Within r2SCAN+rVV10, the orthorhombic CaBi2(001) surface in Cmcm, #63 (4.5 Å film) (remark: doubtful) is found to have a density of states within about 0.2 eV of the Fermi level of 0.850 states/eV per atom.